compound  space group  method  atomic volume [Å3/atom]
Ba2CdO2Br2  C2/m  r²SCAN+rVV10  25.4
YPtAl  Pnma  r2SCAN  19.6
CaLaNi4  R-3m  r2SCAN  15.6
CeRh  Cmcm  PBE  22.0
ThZr2Ir3Sb3  Imm2  r²SCAN+D4  22.4
ordered Na2W0.625Mo0.375O4  P-43m  BEEF-vdW  14.2
AlSi38BC38N2  Pm  r2SCAN  10.2
Pb3Sn  Pm-3m  r²SCAN+rVV10  29.7
ScHfF7  P4_2nm  r2SCAN  13.8
boron oxyfluoride  P2_1/c  r²SCAN+D4  9.4
chalcostibite-type copper antimony diselenide  -  PBE  24.6
ZrPtAu  I4mm  r2SCAN  18.1